SCAN+rVV10 gives TaWS3Te (P3m1) an average DOS within approximately ±0.2 eV of the Fermi level of 0.430 states/eV per atom.
N12 gives Hf2NW (Immm) (remark: without LO-TO splitting) a highest phonon wavenumber at q = 0 (without LO–TO splitting) of 748 cm^-1.
Experiment gives unstrained W (β, Pm-3n) a band gap of 0 eV (a metal, no gap). PBEsol gives A15 W ((001) plane strained biaxially by +1.5%, remaining dimensions unchanged) a calculated bandgap of 0.00 eV.
r²SCAN predicts that VNbRh6 (P4/mmm) has a calculated bandgap of 0.00 eV.